First-principles data

When γ′-Pt3Al (+1% isotropic strain within the (111) plane) is calculated with PBEsol, the volume is 14.7 Å3/atom.